DFT results

Task: estimate the DD-r²SCANH with spin-orbit coupling result for BaSrAl$_8$Te$_{14}$ (P1).
Answer: computed VBM–CBM gap 2.6 eV